Simulation summary

Task: estimate the PBEsol result for the band of the antisymmetric N-H stretch of NH2 bonded to Si (2 modes per cell) at the reacting site after the step N-H* + HfCl4 → N-HfCl3* + HCl on (101) facet of SiO₂ (α-cristobalite) terminated by NH₂ at an areal density of 4.9 nm⁻² (simulation cell of 1.6 nm²) (remark: not checked against measurements; one of several forms of this termination; the product may have lower forms).
Answer: infrared intensity (per cell, field normal to the surface) 6.9 km/mol